Computed values

A W–Zn defect pair (W_In–Zn_Ga) in ZnGaInO4 (space group P2/m) (chemically ordered cations, lowest-energy relaxed structure in each charge state) was studied in HSE06 hybrid DFT (remark: the supercell may bias an open shell's anisotropy; not checked against measurements), where its linear strain dependence of the formation energy under in-plane biaxial tension on (001), defect charge +1, Fermi level pinned at the valence band edge equals 87 meV/% and its formation energy strain slope, uniaxial tension ∥ [100], q = +1, E_F − E_VBM = 0 equals 7 meV/%. W replacing Hf (W_Hf) in monoclinic HfO2 (space group P2_1/c) (lowest-energy structure taken separately for each charge) was studied in DD-r2SCAN (remark: the supercell may bias an open shell's anisotropy; not checked against measurements), where its biaxial strain coefficient of the formation energy, (001) plane, tensile strain positive, charge state q = 0 equals 38 meV/% and its ∂E_form/∂ε for [100] uniaxial loading with free lateral relaxation, tensile strain positive, charge 0 equals 5 meV/%. Within DD-r2SCAN, Cr replacing Ga (Cr_Ga) in β-Ga2O3 (lowest-energy structure taken separately for each charge) (remark: the supercell may bias an open shell's anisotropy; not checked against measurements) is found to have a linear strain dependence of the formation energy under in-plane biaxial tension on (001), defect charge +2, Fermi level pinned at the valence band edge of 6 meV/% and a formation energy strain slope, uniaxial tension ∥ [100], q = +2, E_F − E_VBM = 0 of 1 meV/%. Ni replacing In (Ni_In) in bixbyite In2O3 (space group Ia-3) (lowest-energy structure taken separately for each charge) was studied in HSE06 hybrid DFT (remark: the supercell may bias an open shell's anisotropy; not checked against measurements), where its minimum dE_f/dε over defect orientations for biaxial tensile strain in the (001) plane, charge state 0 equals 74 meV/%, its (dE_f/dε_∥)_max over orientations, (001) biaxial strain, tension positive, q = 0 equals 123 meV/%, its dE_f/dε for uniaxial stress ∥ [110] (ε > 0 in tension, q = 0, min. over orientations) equals 3 meV/% and its highest slope of formation energy vs. tensile strain among defect orientations, uniaxial stress along [110], charge 0 equals 78 meV/%.